DFT results

With r2SCAN, we obtain for a Zn atom (bonded to 5 O; 3.29 Å from the defect) at an O vacancy holding one H (charge -1; as H on metal; the missing O was bonded to 2 Ga and 1 Zn; nearest metals Zn at 1.4 Å, Ga at 1.4 Å, Ga at 2.0 Å, Zn at 3.4 Å and Zn at 3.7 Å) in amorphous InGaZnO4 (cooled at 3 K/ps) (remark: such values missed their lab check; a learned potential made the glass; it may ionize in a larger cell; metals trap two of the electrons, and in HSE06 such forms are almost never as stable as charge +1) an electric quadrupole interaction constant C_Q(⁶⁷Zn) of -32.8 MHz and an asymmetry parameter η of the electric field gradient tensor of 0.40.